ordered CsI0.6Br0.4 in C2/m by r²SCAN+rVV10 => minimum cesium–bromine bond distance d_min 3.64 Å, minimum cesium–iodine bond distance d_min 3.79 Å
CaPd10P3 in Fm-3m by r2SCAN => minimum palladium–phosphorus bond distance d_min 2.34 Å, minimum calcium–palladium bond distance d_min 2.85 Å
LiSnBr3 in Cmc21 by r²SCAN+rVV10 => minimum lithium–bromine bond distance d_min 2.48 Å, minimum tin–bromine bond distance d_min 2.74 Å
MnCr2GeSe6 in R3 by r2SCAN => minimum chromium–selenium bond distance d_min 2.52 Å, minimum germanium–selenium bond distance d_min 2.55 Å, minimum manganese–selenium bond distance d_min 2.58 Å
Sr3Ag7Sb4 in C2/m by r2SCAN => minimum silver–antimony bond distance d_min 2.79 Å, nearest-neighbour spacing d(Ag–Ag) 2.89 Å, minimum strontium–silver bond distance d_min 3.31 Å
Y2Ni2Zn in Immm by r2SCAN => nearest-neighbour spacing d(Ni–Ni) 2.46 Å, minimum nickel–zinc bond distance d_min 2.56 Å, minimum yttrium–nickel bond distance d_min 2.81 Å
C14H14CdN4O4 in Iba2 by r²SCAN+rVV10 => minimum cadmium–oxygen bond distance d_min 2.23 Å
SrAuF6 in C2/m by r2SCAN => minimum gold–fluorine bond distance d_min 1.91 Å, minimum strontium–fluorine bond distance d_min 2.53 Å
ordered Rb0.4Li0.6Br in C2/m by r²SCAN+rVV10 => minimum lithium–bromine bond distance d_min 2.48 Å, minimum rubidium–bromine bond distance d_min 3.41 Å
Ti9Ga2Al in P4/mmm by r2SCAN => nearest-neighbour spacing d(Ti–Ti) 2.83 Å, minimum titanium–gallium bond distance d_min 2.84 Å, minimum titanium–aluminum bond distance d_min 2.85 Å
Sc2MgMo in Pmmm by r2SCAN => minimum scandium–molybdenum bond distance d_min 2.85 Å, minimum scandium–magnesium bond distance d_min 3.23 Å
Mg3SbN in Pm-3m by r2SCAN => minimum magnesium–nitrogen bond distance d_min 2.17 Å, minimum magnesium–antimony bond distance d_min 3.07 Å
EuGa2Se2S2 in Cccm by r²SCAN+rVV10 => minimum gallium–sulfur bond distance d_min 2.27 Å, minimum gallium–selenium bond distance d_min 2.42 Å, minimum europium–sulfur bond distance d_min 3.12 Å
C11H10O2 in P-1 by r²SCAN+rVV10 => minimum carbon–hydrogen bond distance d_min 1.08 Å, minimum carbon–oxygen bond distance d_min 1.22 Å, nearest-neighbour spacing d(C–C) 1.36 Å
C15H10Br2N2O2 in P-1 by r²SCAN+rVV10 => minimum carbon–hydrogen bond distance d_min 1.08 Å, minimum carbon–nitrogen bond distance d_min 1.32 Å, minimum carbon–oxygen bond distance d_min 1.35 Å, nearest-neighbour spacing d(C–C) 1.36 Å, minimum carbon–bromine bond distance d_min 1.89 Å
TiNiRhGa in F-43m by r2SCAN => minimum nickel–gallium bond distance d_min 2.59 Å, minimum titanium–rhodium bond distance d_min 2.59 Å
LaYFe10 in Pmmm by r2SCAN => nearest-neighbour spacing d(Fe–Fe) 2.45 Å, minimum yttrium–iron bond distance d_min 2.98 Å, minimum lanthanum–iron bond distance d_min 3.03 Å
Rb3LaTb2Se6 in C2/m by r²SCAN+rVV10 => minimum terbium–selenium bond distance d_min 2.90 Å, minimum lanthanum–selenium bond distance d_min 3.00 Å, minimum rubidium–selenium bond distance d_min 3.37 Å
YScAl2 in Fm-3m by r2SCAN => minimum scandium–aluminum bond distance d_min 3.02 Å, minimum yttrium–aluminum bond distance d_min 3.02 Å
AgAuF in P3m1 by r2SCAN => minimum silver–fluorine bond distance d_min 2.37 Å, minimum gold–fluorine bond distance d_min 2.67 Å
Mn4Pd15Bi in P4/mmm by r2SCAN => minimum manganese–palladium bond distance d_min 2.74 Å, nearest-neighbour spacing d(Pd–Pd) 2.74 Å, minimum palladium–bismuth bond distance d_min 2.80 Å
ordered Ba0.5Ca0.5Au in Amm2 by r2SCAN => nearest-neighbour spacing d(Au–Au) 2.97 Å, minimum calcium–gold bond distance d_min 3.19 Å, minimum barium–gold bond distance d_min 3.24 Å
LaRhCuGaSn in P4/nmm by r2SCAN => minimum rhodium–gallium bond distance d_min 2.44 Å, minimum copper–gallium bond distance d_min 2.51 Å, minimum rhodium–tin bond distance d_min 2.67 Å, minimum lanthanum–copper bond distance d_min 3.25 Å
Ga in C2/m by r2SCAN => nearest-neighbour spacing d(Ga–Ga) 2.69 Å
ZrNiGa5 in P4/mmm by r2SCAN => minimum nickel–gallium bond distance d_min 2.44 Å, nearest-neighbour spacing d(Ga–Ga) 2.59 Å, minimum zirconium–gallium bond distance d_min 2.87 Å
CeAsO4 (cerium arsenate) in I41/amd by r²SCAN+U => minimum arsenic–oxygen bond distance d_min 1.69 Å, minimum cerium–oxygen bond distance d_min 2.43 Å
LiInHfCl6 in P-31c by r²SCAN+rVV10 => minimum hafnium–chlorine bond distance d_min 2.46 Å, minimum lithium–chlorine bond distance d_min 2.54 Å, minimum indium–chlorine bond distance d_min 3.11 Å
CsBa2Ti2F11 in I-4m2 by r²SCAN+U => minimum titanium–fluorine bond distance d_min 1.96 Å, minimum barium–fluorine bond distance d_min 2.78 Å, minimum cesium–fluorine bond distance d_min 3.15 Å
Na3H2Cl in P-3m1 by r2SCAN => minimum sodium–hydrogen bond distance d_min 2.50 Å, minimum sodium–chlorine bond distance d_min 2.72 Å
Ni3AuZn2 in P4/mmm by r2SCAN => minimum nickel–zinc bond distance d_min 2.44 Å, minimum nickel–gold bond distance d_min 2.67 Å
KMo2O2F9 in P2/c by r²SCAN+rVV10 => minimum molybdenum–oxygen bond distance d_min 1.66 Å, minimum molybdenum–fluorine bond distance d_min 1.86 Å, minimum potassium–fluorine bond distance d_min 2.74 Å
CoIr5 in C2/m by r2SCAN => nearest-neighbour spacing d(Ir–Ir) 2.66 Å, minimum cobalt–iridium bond distance d_min 2.67 Å